{"compound": "ordered Mg2PdGa0.5Al0.5", "space_group": "No. 187", "method": "r2SCAN+rVV10", "density of states within about 0.2 eV of the Fermi level [states/eV per atom]": 0.302}
{"compound": "Cd2PtSn", "space_group": "Cmc21", "system": "+1% uniaxial strain along [001], other dimensions held", "method": "optB88-vdW", "density of states within about 0.2 eV of the Fermi level [states/eV per atom]": 0.351}
{"compound": "HfPo", "space_group": "No. 194", "method": "PBEsol", "remark": "doubtful: the average over energy may be far from the value at the Fermi level itself, and can even change the other way", "density of states within about 0.2 eV of the Fermi level [states/eV per atom]": 0.478}
{"compound": "MnMgSi", "space_group": "No. 129", "method": "PBEsol", "density of states within about 0.2 eV of the Fermi level [states/eV per atom]": 0.520, "spin polarisation near the Fermi level [%]": -7.60, "shear modulus (Hill average) [GPa]": 56.79, "Young's modulus (Hill average) [GPa]": 143.8, "elastic constant C11 [GPa]": 163.7, "elastic constant C12 [GPa]": 91.82}
{"compound": "GaFe4Ti3", "space_group": "No. 123", "system": "+4.5% biaxial strain in the (001) plane", "method": "PBEsol", "density of states within about 0.2 eV of the Fermi level [states/eV per atom]": 0.766, "energy relative to the unstrained cell [meV/atom]": 59.00, "mean in-plane stress, positive in tension [GPa]": 16.46}
{"compound": "WVB2", "space_group": "No. 38", "method": "PBEsol", "density of states within about 0.2 eV of the Fermi level [states/eV per atom]": 0.442, "mean Fermi velocity [10⁵ m/s]": 4.728}
{"compound": "In2Al2PAs3", "space_group": "Cmmm", "method": "r²SCAN", "density of states within about 0.2 eV of the Fermi level [states/eV per atom]": 0.445}
{"compound": "Al2Rh4FeIn", "space_group": "No. 123", "method": "N12", "remark": "not the ground state", "density of states within about 0.2 eV of the Fermi level [states/eV per atom]": 0.621, "spin polarisation near the Fermi level [%]": -67.11, "largest spin moment on one atom [μB]": 2.984}
{"compound": "Mg4AuCu2Al", "space_group": "C2/m", "system": "+2.25% shear strain between [100] and [010]", "method": "LDA", "density of states within about 0.2 eV of the Fermi level [states/eV per atom]": 0.285}
{"compound": "Al2RhCuCo4", "space_group": "No. 65", "method": "rMS-RPBEl", "density of states within about 0.2 eV of the Fermi level [states/eV per atom]": 0.560, "spin polarisation near the Fermi level [%]": -30.64, "largest spin moment on one atom [μB]": 1.489}
{"compound": "NiAs-type TiSb", "method": "r²SCAN", "density of states within about 0.2 eV of the Fermi level [states/eV per atom]": 0.766}
{"compound": "CoGaF6", "space_group": "No. 148", "system": "at 10 GPa", "method": "r²SCAN", "density of states within about 0.2 eV of the Fermi level [states/eV per atom]": 0.620, "spin polarisation near the Fermi level [%]": -100, "largest spin moment on one atom [μB]": 3.238}
{"compound": "Co5Cu", "space_group": "No. 65", "method": "MVS", "density of states within about 0.2 eV of the Fermi level [states/eV per atom]": 0.847, "spin polarisation near the Fermi level [%]": -71.22, "largest spin moment on one atom [μB]": 1.981}
{"compound": "Ca2Ir4ZnGe3", "space_group": "P-4m2", "method": "optB88-vdW", "density of states within about 0.2 eV of the Fermi level [states/eV per atom]": 0.353}
{"compound": "TiVSi", "space_group": "P4/nmm", "method": "LAK", "density of states within about 0.2 eV of the Fermi level [states/eV per atom]": 0.527}
{"compound": "Hf4NbC4", "space_group": "I4/m", "system": "-2% biaxial strain in the (001) plane", "method": "OFR2", "density of states within about 0.2 eV of the Fermi level [states/eV per atom]": 0.460}
{"compound": "RhTa4", "space_group": "No. 87", "system": "+3% biaxial strain in the (001) plane", "method": "BEEF-vdW", "density of states within about 0.2 eV of the Fermi level [states/eV per atom]": 0.903}
{"compound": "Tl6Pd", "space_group": "No. 123", "system": "on the lattice of PdIn6", "method": "r²SCAN", "density of states within about 0.2 eV of the Fermi level [states/eV per atom]": 0.492}
{"compound": "SnTi2P", "space_group": "No. 194", "method": "SCAN", "density of states within about 0.2 eV of the Fermi level [states/eV per atom]": 0.796}
{"compound": "Cu3AgRh2", "space_group": "No. 123", "method": "HSE06", "density of states within about 0.2 eV of the Fermi level [states/eV per atom]": 0.457, "spin polarisation near the Fermi level [%]": -47.21, "largest spin moment on one atom [μB]": 1.165}
{"compound": "GaIn4AsSb4", "space_group": "R3m", "system": "+1.5% uniaxial strain along [0001]", "method": "OFR2", "density of states within about 0.2 eV of the Fermi level [states/eV per atom]": 0.067}
{"compound": "ordered InAs0.5Sb0.5", "space_group": "No. 129", "system": "started as Pmmn", "method": "PBEsol", "remark": "doubtful", "density of states within about 0.2 eV of the Fermi level [states/eV per atom]": 0.359}
{"compound": "Zn2Pd4Sc3", "space_group": "No. 12", "method": "r²SCAN", "density of states within about 0.2 eV of the Fermi level [states/eV per atom]": 0.472, "shear modulus (Hill average) [GPa]": 36.13, "Young's modulus (Hill average) [GPa]": 98.06, "Poisson's ratio (Hill average)": 0.357, "longitudinal speed of sound in a polycrystal [km/s]": 4.629, "transverse speed of sound in a polycrystal [km/s]": 2.183}
{"compound": "Al2Co3Mn", "space_group": "No. 65", "system": "at 8 GPa", "method": "PBEsol", "density of states within about 0.2 eV of the Fermi level [states/eV per atom]": 0.441, "spin polarisation near the Fermi level [%]": 75.34, "largest spin moment on one atom [μB]": 2.584}